Ti3CoIr2 (P4/mmm)
functional: DFT-r2SCAN
imaginary part of the interband dielectric function at 0.5 eV: 38
imaginary part of the interband dielectric function at 0.75 eV: 40
imaginary part of the interband dielectric function at 1 eV: 32
imaginary part of the interband dielectric function at 1.25 eV: 24
imaginary part of the interband dielectric function at 1.5 eV: 20
imaginary part of the interband dielectric function at 2 eV: 27

Ba2AuSn2 (C2/m)
functional: DFT-r2SCAN
CIELAB lightness L*: 73
a*: -3
yellowness (b*): 4
C* (CIELAB color): 5

Rb2Ag2ZrSe2S2 (C2)
functional: r²SCAN+rVV10
selenium 4p band centre (filled states only, valence band top at zero): -1.96 eV
number of 3p electrons per sulfur atom in filled states: 4.9
sulfur 3p band centre (filled states only, valence band top at zero): -2.34 eV

Rb3NpSb2Te6 (C2/m)
functional: r²SCAN+rVV10
magnetic moment per atom: 0.0 μB/atom

SrAuScS3 (Pnma)
functional: DFT-r2SCAN
mean Bader charge on strontium atoms: 1.55 e
mean Bader charge on gold atoms: -0.04 e
mean Bader charge on scandium atoms: 1.87 e
mean Bader charge on sulfur atoms: -1.12 e

Sr2SnS5 (P21212)
functional: DFT-r2SCAN
number of 5s electrons per tin atom in filled states: 1.2
tin 5s band centre (filled states only, valence band top at zero): -7.88 eV
number of 5p electrons per tin atom in filled states: 2.0
number of 3p electrons per sulfur atom in filled states: 4.9
sulfur 3p band centre (filled states only, valence band top at zero): -2.05 eV

FeRh2Al8 (Immm)
functional: DFT-r2SCAN
number of 3d electrons per iron atom in filled states: 7.0
iron 3d band centre (filled states only, Fermi level at zero): -2.23 eV
number of 4d electrons per rhodium atom in filled states: 8.5
rhodium 4d band centre (filled states only, Fermi level at zero): -3.58 eV
number of 3p electrons per aluminum atom in filled states: 2.2
aluminum 3p band centre (filled states only, Fermi level at zero): -4.41 eV

Sc2MnAuC (P4/mmm)
functional: DFT-r2SCAN
logarithmic volume derivative of the magnetic moment: 0.74
bulk modulus (K): 122 GPa